Computed values

When HgZnSe2 (P-4m2) is calculated with PET-OMat-S (machine-learned potential), the Hill shear modulus is 19.30 GPa, the Young's modulus E in the Hill approximation is 51.03 GPa, the stiffness matrix element C11 is 77.71 GPa, the stiffness matrix element C12 is 24.08 GPa, the stiffness matrix element C13 is 40.42 GPa and the stiffness matrix element C33 is 64.46 GPa.
When InN (P63mc) is measured, the band gap is 0.7 eV (approximate). We ran HSE06 on rock-salt InN (Fm-3m) and found that its computed E_gap is 1.1 eV.